Calculated properties

| Crystal | Space group | Method | Mixing energy relative to Cd4Hg2S3Te3 and Cd4Zn2S3Te3 in the Cm structure [meV atom⁻¹] |
|---|---|---|---|
| Cd4ZnHgS3Te3 | Cm | DFT (PBEsol) | -4.820 |